First-principles data

Ni3Ga (Pm-3m) by DFT-LDA → net magnetization 0.2 μB per atom; vs experimental value: Ni3Ga (Pm-3m): saturation moment per atom = 0.122 μB (doped with 1 at.% Fe; printed per Fe atom, magnetization)